Simulation summary

orthorhombic Li₂AgTaSe₂S₂ (Fmm2) by r2SCAN => formation enthalpy -1.02 eV per atom
trigonal Re₃S₂Se₂Te₂ (P3m1) by HSE06+D3(BJ) (remark: doubtful: it includes the strain energy of another functional's geometry) => formation enthalpy -0.06 eV per atom
tetragonal La₅CoSn (P4/mmm) by PBEsol => formation enthalpy -0.29 eV per atom
Ga8Te5Se3 (Pm), Pm order with 19% unlike pairs by PET-OMat-S+D3(BJ) (machine-learned potential) => formation enthalpy -0.38 eV per atom
trigonal InScN₂ (P3m1) by PBEsol => formation enthalpy -0.90 eV per atom
trigonal AuAg₂SnBi (P3m1) by WC => formation enthalpy 0.13 eV per atom
tetragonal Sc₂CoIn₈ (P4/mmm) by r2SCAN => formation enthalpy -0.30 eV per atom
PbCuSeF (P4/nmm) by r2SCAN+D3(BJ) => formation enthalpy -1.16 eV per atom
CdHg3Se3Te (Amm2) by revTPSS => formation enthalpy -0.22 eV per atom
monoclinic Mn₄FeGa (C2/m) by PBEsol (remark: doubtful) => formation enthalpy -0.06 eV per atom
monoclinic CaPbCl₄ (C2/m) by rSCAN (remark: doubtful: it includes the strain energy of another functional's geometry) => formation enthalpy -2.01 eV per atom
tetragonal PbZn₄S₅ (I4/mmm) by PET-OMat-S (machine-learned potential) => formation enthalpy -0.40 eV per atom